{"compound": "Y2ScInN4", "space_group": "R-3m", "method": "r²SCAN", "E_f [eV/atom]": -1.5}
{"compound": "Cu₃Mg₂O₅", "space_group": "R3m, rhombohedral", "method": "SevenNet-0 (machine-learned potential)", "E_f [eV/atom]": -1.3}
{"compound": "Ge₂SbPTe₅", "space_group": "P3m1, trigonal", "method": "rSCAN", "remark": "doubtful: it includes the strain energy of another functional's geometry", "E_f [eV/atom]": 0.0}
{"compound": "TiCrHfN₃", "space_group": "Imm2, orthorhombic", "method": "PBE", "remark": "doubtful: it includes the strain energy of another functional's geometry", "E_f [eV/atom]": -1.4}
{"compound": "In₃ScN₄", "space_group": "Pm3̄m, cubic", "method": "LDA", "remark": "doubtful: it includes the strain energy of another functional's geometry", "E_f [eV/atom]": -0.6}
{"compound": "NiPtMnFe", "space_group": "P2/m, monoclinic", "method": "SevenNet-0 (machine-learned potential)", "remark": "not the ground state", "E_f [eV/atom]": 0.0}
{"compound": "Pb2HfTiO6", "space_group": "Amm2", "method": "LDA", "remark": "doubtful: it includes the strain energy of another functional's geometry", "E_f [eV/atom]": -2.8}
{"compound": "HfZr3", "space_group": "P-6m2", "method": "RPBE", "E_f [eV/atom]": 0.0}
{"compound": "Ni₂NbSc", "space_group": "Pm, monoclinic", "method": "PBEsol", "E_f [eV/atom]": -0.3}
{"compound": "Pd₂Lu", "space_group": "I4/mmm, tetragonal", "method": "LDA", "remark": "doubtful: it includes the strain energy of another functional's geometry", "E_f [eV/atom]": -0.7}
{"compound": "CuNi", "space_group": "Cmmm, orthorhombic", "method": "PBE", "remark": "doubtful: it includes the strain energy of another functional's geometry", "E_f [eV/atom]": 0.1}
{"compound": "CdSn₂O₃", "space_group": "P4/nmm, tetragonal", "method": "MACE-MPA-0 (machine-learned potential)", "remark": "doubtful: it includes the strain energy of another functional's geometry", "E_f [eV/atom]": -1.2}